DFT results

Within r²SCAN, wurtzite AlN with 16.7% B on the cation sublattice (film orientation (0001), biaxial strain -3%, one Al40B8N48 SQS, switching path: uniform, via layered hexagonal) (remark: not checked against measurements) is found to have a polarization switching barrier of 463.2 meV per formula unit and a total energy change on polarization reversal with the dopant configuration frozen of 2.4 meV per formula unit.
Within HSE06 on r²SCAN+rVV10 geometries, polar Pca2₁ Hf0.5Zr0.5O2 with cation-site fractions of 6.25% Al and 6.25% Ta (zero stress, single Hf14Zr14Al2Ta2O64 SQS cell, homogeneous polarization switching with polar and spacer layers interchanged) (remark: not checked against measurements; may be too low, as this method's own top may lie elsewhere; another path to the same state is lower) is found to have a polarization switching barrier of 16.4 meV per formula unit.
Within LDA, polar orthorhombic (Pca21) ZrO2 with In on 6.25% of the cation sites and compensating vacancies on 1.56% of the O sites (stress-free, one quasi-random Zr30In2O63 cell, uniform polarization reversal with the polar and spacer layers swapping roles) (remark: not checked against measurements) is found to have a polarization switching barrier of 33.6 meV per formula unit, a total energy change on polarization reversal with the dopant configuration frozen of 11.7 meV per formula unit and a P_s = ΔP/2 along the c axis of 52.1 μC/cm2.
wurtzite ZnO with 25% Mg on the cation sublattice (stress-free, one Zn36Mg12O48 SQS, most favourable unconstrained ferroelectric reversal path identified in a cell of 48 f.u.) was studied in HSE06 on r²SCAN+rVV10 geometries (remark: not checked against measurements), where its polarization switching barrier equals 53.0 meV per formula unit.
Within r²SCAN, polar orthorhombic (Pca21) Hf0.5Zr0.5O2 with Ge on 6.25% of the cation sites and uncompensated vacancies on 3.12% of the O sites (stress-free, one quasi-random Hf15Zr15Ge2O62 cell, uniform polarization reversal with the polar and spacer layers swapping roles) (remark: not checked against measurements) is found to have a polarization switching barrier of 60.9 meV per formula unit, a total energy change on polarization reversal with the dopant configuration frozen of 35.6 meV per formula unit and a P_s = ΔP/2 along the c axis of 40.6 μC/cm2.
Within HSE06 on r²SCAN+rVV10 geometries, polar Pca2₁ HfO2 with cation-site fractions of 6.25% In and 6.25% Ta (stress-free, one Hf28In2Ta2O64 SQS, most favourable unconstrained ferroelectric reversal path identified in a cell of 32 f.u.) (remark: not checked against measurements) is found to have a polarization switching barrier of 67.7 meV per formula unit.
polar Pca2₁ ZrO2 with cation-site fractions of 3.12% Y and 3.12% Ta (no applied stress, one quasirandom Zr30YTaO64 supercell, single-domain homogeneous reversal, Pbcm-mediated, O crossing from one side of the cation planes to the other) was studied in r²SCAN+rVV10 (remark: not checked against measurements), where its polarization switching barrier equals 130.0 meV per formula unit, its total energy change on polarization reversal with the dopant configuration frozen equals 0.0 meV per formula unit and its P_s = ΔP/2 along the c axis equals 66.7 μC/cm2.
wurtzite Al0.67Sc0.33N with 8.33% Ga on the cation sublattice (film orientation (0001), -1% biaxial strain, single quasi-random Al28Sc16Ga4N48 supercell, lowest unconstrained path located for switching 48 formula units) was studied in r²SCAN (remark: not checked against measurements), where its polarization switching barrier equals 69.8 meV per formula unit.